Calculations on the (010) Ir₆Zn₅Ge surface in No. 65 (19.1 Å film) with r2SCAN yield a surface energy per unit area of 1.98 J m-2.
Calculations on LiBaBi in P4/nmm with TASK yield a harmonic mean of the directional hole effective masses of 0.268 m_e.